Computed values

We ran r²SCAN+rVV10 on the reaction RuEt(CO)2* + H2 → RuH(CO)2* + C2H6 on Cu2O(100) with 5.6 bridging OH per nm² (a model of copper's native oxide), carrying the product of O-H* + RuCpEt(CO)2 → O-RuEt(CO)2* + CpH (1.43 nm² cell) (remark: the precursor's own reaction is doubtful) and found that its H-C distance at the transition state (a bond that the reaction forms) is 1.46 Å, its Ru-H distance at the transition state (a bond that the reaction forms) is 1.70 Å, its H-H distance at the transition state (a bond that the reaction breaks) is 1.17 Å, its Ru-C distance at the transition state (a bond that the reaction breaks) is 2.27 Å, its lower bound on the transition state's imaginary frequency is 1037 cm-1 and its zero-point correction to the transition-state energy (relative to the separated reactants) is 0.12 eV.
We ran r²SCAN+rVV10 on the reaction Mo(C6H6)(C6H6·H)* + H2 → MoH(C6H6)* + C6H6·H2 on Mo(C6H6)2-dosed a-Ta2O5, 4.7 OH/nm², i.e. O-H* + Mo(C6H6)2 → O-Mo(C6H6)(C6H6·H)* (1.27 nm² cell) (remark: an unconfirmed saddle; one patch of a glass that a learned potential made; the slab has a lower form) and found that its H-C distance at the transition state (a bond that the reaction forms) is 1.31 Å, its Mo-H distance at the transition state (a bond that the reaction forms) is 1.68 Å, its H-H distance at the transition state (a bond that the reaction breaks) is 1.96 Å and its lower bound on the transition state's imaginary frequency is 53 cm-1.
We ran r²SCAN+rVV10 on the reaction C3H8N* + H2O → NMe3 + OH* at a full inhibitor layer of trimethylamine (bound by NMe3 → C3H8N* + ½ H2; 3.2 per nm²) on bare Ru(0001) (1.57 nm² cell) and found that its H-C distance at the transition state (a bond that the reaction forms) is 1.42 Å, its O-H distance at the transition state (a bond that the reaction breaks) is 1.29 Å, its C-Ru distance at the transition state (a bond that the reaction breaks, shorter of two) is 2.39 Å, its C-Ru distance at the transition state (a bond that the reaction breaks, longer of two) is 3.53 Å, its N-Ru distance at the transition state (a bond that the reaction breaks) is 2.26 Å and its lower bound on the transition state's imaginary frequency is 1410 cm-1.
When the reaction MoH2(C5H5)* + H2 → MoH3* + CpH on Si(100)-(2×1), with one H on each dimer atom, carrying the product of Si-H* + MoCp2H2 → Si-MoH2(C5H5)* + CpH (1.18 nm² cell) is calculated with r²SCAN+rVV10 (remark: the precursor's own reaction is doubtful; the saddle covers only part of the step), the H-C distance at the transition state (a bond that the reaction forms) is 1.13 Å, the Mo-H distance at the transition state (a bond that the reaction forms) is 1.73 Å, the H-H distance at the transition state (a bond that the reaction breaks) is 2.79 Å, the Mo-C distance at the transition state (a bond that the reaction breaks, shortest of 5) is 2.21 Å, the Mo-C distance at the transition state (a bond that the reaction breaks, longest of 5) is 2.44 Å and the lower bound on the transition state's imaginary frequency is 229 cm-1.
We ran r²SCAN+rVV10 on the reaction C6H9* + H2O → hexyne + OH* at a full inhibitor layer of 3-hexyne (bound by hexyne → C6H9* + ½ H2; 3.4 per nm²) on clean (0001) facet of Co (1.47 nm² cell) and found that its H-C distance at the transition state (a bond that the reaction forms) is 1.41 Å, its O-H distance at the transition state (a bond that the reaction breaks) is 1.21 Å, its C-Co distance at the transition state (a bond that the reaction breaks, shortest of 7) is 2.03 Å, its C-Co distance at the transition state (a bond that the reaction breaks, longest of 7) is 2.43 Å, its lower bound on the transition state's imaginary frequency is 1321 cm-1 and its zero-point correction to the transition-state energy (relative to the separated reactants) is -0.03 eV.
When the reaction Ge-H* + Ru(tmm)(CO)3 → Ge-Ru(CO)3(tmm·H)* (Ru(tmm)(CO)3 = tricarbonyl(trimethylenemethane)ruthenium) on Ge(100)-(2×1):H with one H per dimer atom (1.28 nm² cell) is calculated with r²SCAN+rVV10, the H-C distance at the transition state (a bond that the reaction forms) is 1.28 Å, the Ru-Ge distance at the transition state (a bond that the reaction forms) is 4.30 Å, the Ge-H distance at the transition state (a bond that the reaction breaks) is 1.93 Å, the lower bound on the transition state's imaginary frequency is 1399 cm-1 and the zero-point correction to the transition-state energy (relative to the separated reactants) is -0.08 eV.
When the reaction O-H* + RuCp2 → O-Ru(C5H5)* + CpH (RuCp2 = bis(cyclopentadienyl)ruthenium) on OH-terminated amorphous InGaZnO4 (6.9 OH nm⁻²) (1.16 nm² cell) is calculated with r²SCAN+rVV10 (remark: one patch of a glass that a learned potential made; the slab has a lower form), the H-C distance at the transition state (a bond that the reaction forms) is 1.15 Å, the Ru-O distance at the transition state (a bond that the reaction forms) is 2.84 Å, the O-H distance at the transition state (a bond that the reaction breaks) is 1.71 Å and the lower bound on the transition state's imaginary frequency is 279 cm-1.
We ran r²SCAN+rVV10 on the reaction C4H3S* + H2O → thiophene + OH* at a full inhibitor layer of thiophene (bound by thiophene → C4H3S* + ½ H2; 4.7 per nm²) on clean (111) facet of Cu (1.48 nm² cell) (remark: the reference surface relaxed to a lower form; the surface rearranged as it relaxed) and found that its H-C distance at the transition state (a bond that the reaction forms) is 1.36 Å, its O-H distance at the transition state (a bond that the reaction breaks) is 1.19 Å, its C-Cu distance at the transition state (a bond that the reaction breaks, shorter of two) is 2.22 Å, its C-Cu distance at the transition state (a bond that the reaction breaks, longer of two) is 3.18 Å, its S-Cu distance at the transition state (a bond that the reaction breaks) is 2.42 Å and its lower bound on the transition state's imaginary frequency is 846 cm-1.
When the reaction Si-H* + Hf(MeCp)2Me(OMe) → Si-Hf(MeCp)2(OMe)* + CH4 (Hf(MeCp)2Me(OMe) = methoxo(methyl)bis(methylcyclopentadienyl)hafnium) on (101) face of α-cristobalite (SiO2) bearing 4.9 silicon–hydrogen bonds per square nanometer (1.63 nm² cell) is calculated with r²SCAN+rVV10, the H-C distance at the transition state (a bond that the reaction forms) is 1.49 Å, the Hf-Si distance at the transition state (a bond that the reaction forms) is 3.12 Å, the Si-H distance at the transition state (a bond that the reaction breaks) is 1.78 Å, the Hf-C distance at the transition state (a bond that the reaction breaks) is 2.46 Å and the lower bound on the transition state's imaginary frequency is 1060 cm-1.
When the reaction C4H7O* + H2O → butanal + OH* at a full inhibitor layer of butanal (bound by butanal → C4H7O* + ½ H2; 5.4 per nm²) on clean (111) facet of Pt (1.67 nm² cell) is calculated with r²SCAN+rVV10, the H-C distance at the transition state (a bond that the reaction forms) is 1.32 Å, the O-H distance at the transition state (a bond that the reaction breaks) is 1.74 Å, the C-Pt distance at the transition state (a bond that the reaction breaks) is 2.30 Å, the lower bound on the transition state's imaginary frequency is 293 cm-1 and the zero-point correction to the transition-state energy (relative to the separated reactants) is -0.04 eV.
When the reaction C5H7N2* + H2O → IMe + OH* at a full inhibitor layer of 1,3-dimethylimidazol-2-ylidene (bound by IMe → C5H7N2* + ½ H2; 3.4 per nm²) on clean (110) facet of W (1.48 nm² cell) is calculated with r²SCAN+rVV10 (remark: other bonds change too), the H-C distance at the transition state (a bond that the reaction forms) is 1.42 Å, the O-H distance at the transition state (a bond that the reaction breaks) is 1.17 Å, the C-W distance at the transition state (a bond that the reaction breaks, shortest of 3) is 2.18 Å, the C-W distance at the transition state (a bond that the reaction breaks, longest of 3) is 3.50 Å, the lower bound on the transition state's imaginary frequency is 1001 cm-1 and the zero-point correction to the transition-state energy (relative to the separated reactants) is -0.02 eV.